{"compound": "m-zirconium oxide", "system": "F_i-Nb_Zr, charge -1, spin 1/2, about C1 symmetry, nucleus: Zr with 7 O at 2.05 to 2.30 Å, 3.38 Å from the atom with the most spin", "method": "PBEsol on HSE06 geometries", "remark": "hardly checked against measurements for such a metal; the isotropic part lacks core polarization", "axial hyperfine parameter b of ⁹¹Zr (defined by A∥ = a + 2b) [MHz]": 0.48}
{"compound": "ordered Hf0.5Zr0.5O2", "space_group": "Pc", "system": "v_O-Al_Zr, polar orthorhombic phase, Hf and Zr in alternate (001) planes, charge 0, spin 1/2, on the O site with 2 Hf and 2 Zr at a mean 2.19 Å, about C1 symmetry, nucleus: Zr with 6 O at 2.04 to 2.24 Å, with the most spin", "method": "hybrid DFT (HSE06)", "remark": "hardly checked against measurements for such a metal; the orbital term is left out, and may be large; the isotropic part lacks core polarization", "axial hyperfine parameter b of ⁹¹Zr (defined by A∥ = a + 2b) [MHz]": -13.4}
{"compound": "monoclinic hafnium dioxide", "space_group": "P21/c", "system": "Zr_Hf-La_Hf, charge +2, spin 3/2, about C1 symmetry, nucleus: Zr with 7 O at 2.05 to 2.19 Å, part of the defect, 7.86 Å from the atom with the most spin", "method": "r²SCAN on HSE06 geometries", "remark": "the isotropic part lacks core polarization; in a test radical the isotropic part was over 25% off the all-electron value", "axial hyperfine parameter b of ⁹¹Zr (defined by A∥ = a + 2b) [MHz]": -0.18}
{"compound": "ZrSiO4", "space_group": "I41/amd", "system": "vacancy of Si, charge 0, spin 1, about C1 symmetry, nucleus: Zr with 8 O at 2.03 to 2.46 Å, 3.39 Å from the atom with the most spin", "method": "DD-PBE0 on HSE06 geometries", "remark": "a lower, rearranged state exists; the state is in doubt; the isotropic part lacks core polarization", "axial hyperfine parameter b of ⁹¹Zr (defined by A∥ = a + 2b) [MHz]": -1.43}